Calculated properties

## AlZn₃Au₂RhNi₂ [I4mm, No. 107]
r2SCAN results
mass density: 11.43 g cm⁻³
energy relative to competing phases: 34 meV per atom
cohesive energy of the solid: 3.69 eV per atom
DOS at EF: 0.30 per eV per atom

## PtScP (101̄1) [P6̄2m, No. 189]
r2SCAN results
work function φ: 3.54 eV

## ordered Ti₃In₀.₅Ga₀.₅ [P6̄m2, No. 187]
PBEsol results
formation enthalpy: -0.24 eV per atom

## BaGe₆N₈ [Imm2, No. 44]
r2SCAN results
formation enthalpy: -0.20 eV per atom

## Ru₂Ni₁₃Y₃ (331) [Cmmm, No. 65]
r2SCAN results
surface energy per unit area: 2.06 J/m²

## ThCeO₄ [Pmmn, No. 59]
r2SCAN results
elastic shear modulus: 85 GPa
Young's modulus (Y): 222 GPa

## Ti₆AlO₃ [R3̄m, No. 166]
r2SCAN results
mean atomic volume: 12.5 A^3/atom

## AlMn₂BiPbO₈ [Cm, No. 8]
r²SCAN+U+rVV10 results
mean atomic volume: 12.5 A^3/atom